Computed values

2H-phase MoTe2 (P63/mmc) with 4.17% Zr-for-Mo substitution (dopant concentration 5.4×10²⁰ cm⁻³) (3D bulk layered phase, charge-neutral ordered dopants, undoped r2SCAN+rVV10 cell, mm2 dopant site, no spin-orbit) was studied in TASK on r2SCAN+rVV10 geometries (remark: not checked against measurements; another form is close in energy, and other methods may prefer it), where its shift on doping of the fourth-lowest level into which the valence band edge splits (minority spin) equals 0.343 eV and its spectral weight of the fourth-lowest level into which the valence band edge splits (minority spin) equals 35 %.